Calculated properties

Compound & Symmetry & System & Method & Remark & Result \\
\hline
Al1 Ir1 & #221 & freestanding [100]-oriented nanowire, 2.44 nm in diameter,, modeled as a periodic Al₅₂Ir₅₂ cell of 104 atoms & PBEsol on rescaled r2SCAN geometries & - & density of states at the Fermi level 0.245 states/(eV atom) \\
Cu & Fm-3m & randomly placed Ar atoms on Cu sites, 2.9 per 100 lattice sites & DFT-PBEsol & the lattice partly rebuilt itself on relaxing; a cell changed shape, which a film might not allow & density of states at the Fermi level 0.30 states/(eV atom) \\
a-Ni₃Al & - & melt-quenched, ferromagnetic initial moments & LDA on PBEsol geometries & a learned potential made the glass & density of states at the Fermi level 0.82 states/(eV atom); energy above the Pm-3m crystal 0.182 eV/atom \\
Al2 Sc1 & #227 & freestanding [110]-oriented nanowire, 0.8 nm in diameter,, modeled as a periodic Al₁₀Sc₅ cell of 15 atoms & DFT-r2SCAN & magnetic here, unlike the bulk, perhaps spuriously & density of states at the Fermi level 0.273 states/(eV atom) \\
niobium phosphide & #109 & freestanding 1.09-nm-thick (112)-oriented thin film, asymmetric slab of 10 atomic layers, ordered N adlayer (3.4 atoms/nm²) on the Nb-terminated top surface & RPBE on rescaled r2SCAN geometries & functionals differ widely on its moments & electronic density of states D(E_F) per atom of the conducting material 0.435 states/(eV atom) \\
cobalt aluminide & #221 & randomly distributed Al vacancies, defect site fraction 11.8/100 overall, 24% on Al sites, spin-polarized with FM initial guess & LDA on PBEsol geometries & not fully relaxed & density of states at the Fermi level 0.79 states/(eV atom) \\
zirconium trialuminide & #139 & freestanding 5.38-nm-thick (001)-oriented thin film, D0_23, 37 layers, both faces aluminum-terminated, cutting plane 2.14 Å above the next aluminum/zirconium layer & RPBE on rescaled r2SCAN geometries & - & density of states at the Fermi level 0.324 states/(eV atom) \\
molybdenum disilicide & #139 & randomly distributed substitutional Mo on Si sites, defect site fraction 3.2/100 overall, 5% on Si sites, spin-polarized with FM initial guess & LDA on PBEsol geometries & relaxed without spin & density of states at the Fermi level 0.24 states/(eV atom) \\
a-Ni₃₆Al₂₄N₄₀ & - & melt-quenched, ferromagnetic initial moments & LDA on PBEsol geometries & some light atoms bonded to each other; its elements have begun to separate, so it may depend on the cell's size; not fully relaxed; a learned potential made the glass & density of states at the Fermi level 0.47 states/(eV atom) \\
nickel monoaluminide & #221 & randomly distributed substitutional Mg on Al sites, defect-to-lattice-site ratio 25.0:100, corresponding to 50% of the aluminum positions & r2SCAN on PBEsol geometries & - & density of states at the Fermi level 0.50 states/(eV atom) \\
molybdenum & #229 & randomly distributed substitutional Rh on Mo sites, 3.0 for every 100 atomic sites of the perfect crystal & DFT-PBEsol & - & density of states at the Fermi level 0.68 states/(eV atom) \\
PtAl & P213 & free-standing 0.73 nm thick (100) film, 6 atomic layers, both faces Al/Pt-terminated and cut 0.92 Å above the next Al/Pt layer, with 4.2 Cl atoms/nm² adsorbed in an ordered layer on the top face & PBEsol on rescaled r2SCAN geometries & - & electronic density of states D(E_F) per atom of the conducting material 0.256 states/(eV atom) \\
rhodium & #225 & randomly distributed substitutional Ru on Rh sites, 25.0 for every 100 atomic sites of the perfect crystal & LDA on PBEsol geometries & - & density of states at the Fermi level 1.1 states/(eV atom) \\
Al3 Ru2 & #139 & freestanding 1.86-nm-thick (101)-oriented thin film, 31-layer slab, Al-terminated on both sides, outermost Al–Al interlayer spacing 0.58 Å before relaxation & PBEsol + non-self-consistent spin-orbit coupling on rescaled r2SCAN geometries & - & density of states at the Fermi level 0.385 states/(eV atom) \\
titanium monosilicide & #62 & freestanding 1.75-nm-thick (001)-oriented thin film, 28-atomic-layer slab, Si/Ti termination on both sides, each cut 1.13 Å above the adjacent Si/Ti layer & DFT-r2SCAN & - & density of states at the Fermi level 0.429 states/(eV atom) \\
cobalt disilicide & #225 & freestanding 1.13-nm-thick (110)-oriented thin film, 6 atomic layers thick, top surface covered by an ordered chlorine overlayer at 5 atoms nm⁻² & RPBE on rescaled r2SCAN geometries & - & electronic density of states D(E_F) per atom of the conducting material 0.373 states/(eV atom) \\
titanium disilicide & #70 & randomly distributed substitutional Cl on Si sites, defect-to-lattice-site ratio 2.9:100, corresponding to 4% of the silicon positions & r2SCAN on PBEsol geometries & - & density of states at the Fermi level 0.27 states/(eV atom) \\
dizirconium silicide & #140 & randomly distributed substitutional Zr on Si sites, defect-to-lattice-site ratio 6.2:100, corresponding to 19% of the silicon positions & r2SCAN on PBEsol geometries & - & density of states at the Fermi level 0.62 states/(eV atom) \\
yttrium monosilicide & #63 & randomly distributed substitutional Si on Y sites, defect-to-lattice-site ratio 6.2:100, corresponding to 12% of the yttrium positions & DFT-PBEsol & many defects may have changed form on relaxing & density of states at the Fermi level 0.52 states/(eV atom) \\
Al3 Zr4 & #191 & randomly distributed Al vacancies, defect-to-lattice-site ratio 6.2:100, corresponding to 14% of the aluminum positions & r2SCAN on PBEsol geometries & - & density of states at the Fermi level 0.58 states/(eV atom) \\
HfN & Fm-3m & randomly placed Mo atoms on Hf sites, 12.0 per 100 lattice sites, or 24% of the Hf sites & DFT-PBEsol & - & density of states at the Fermi level 0.24 states/(eV atom) \\
ruthenium aluminide & #221 & randomly distributed substitutional P on Al sites, defect-to-lattice-site ratio 11.8:100, corresponding to 24% of the aluminum positions & r2SCAN on PBEsol geometries & - & density of states at the Fermi level 0.45 states/(eV atom) \\
Al3 Os2 & #139 & freestanding 0.71-nm-thick (001)-oriented thin film, slab of 5 atomic layers cleaved to leave Al 1.26 Å above the underlying Os plane on each face & DFT-r2SCAN & - & density of states at the Fermi level 0.217 states/(eV atom) \\
Ni2Si & Pnma & randomly placed F atoms on Ni sites, 6.2 per 100 lattice sites, or 9% of the Ni sites & r2SCAN on PBEsol geometries & many defects may have changed form on relaxing & density of states at the Fermi level 0.38 states/(eV atom) \\
scandium trialuminide & #221 & freestanding 3.07-nm-thick (111)-oriented thin film, 13 atomic layers thick, top surface covered by an ordered fluorine overlayer at 3.5 atoms nm⁻² & RPBE on rescaled r2SCAN geometries & - & electronic density of states D(E_F) per atom of the conducting material 0.358 states/(eV atom) \\
ruthenium monosilicide & #221 & randomly distributed substitutional F on Ru sites, defect-to-lattice-site ratio 6.1:100, corresponding to 12% of the ruthenium positions & DFT-PBEsol & many defects may have changed form on relaxing & density of states at the Fermi level 0.23 states/(eV atom) \\
titanium aluminide & #123 & freestanding 1.27-nm-thick (110)-oriented thin film, 9 atomic monolayers, Al termination top and bottom, 4-atom cell indexing & DFT-r2SCAN & a lower magnetic state may have been missed & density of states at the Fermi level 0.744 states/(eV atom) \\
niobium & #229 & freestanding 0.7-nm-thick (110)-oriented thin film, 3 atomic layers thick, top surface covered by an ordered oxygen overlayer at 6.4 atoms nm⁻² & RPBE on rescaled r2SCAN geometries & - & electronic density of states D(E_F) per atom of the conducting material 1.50 states/(eV atom) \\
Al3 Cu2 & #164 & freestanding 1.23-nm-thick (112̄0)-oriented thin film, thickness of 6 atomic planes & DFT-r2SCAN & - & density of states at the Fermi level 0.254 states/(eV atom) \\
lanthanum disilicide & #141 & antisite mixing between the sublattices, long-range atomic order 0.74, ordered limit 1, random limit 0 & LDA on PBEsol geometries & from only two cells; the lattice partly rebuilt itself on relaxing; a cell changed shape, which a film might not allow; not fully relaxed & density of states at the Fermi level 0.52 states/(eV atom); excess energy per atom over the defect-free crystal 0.182 eV/atom \\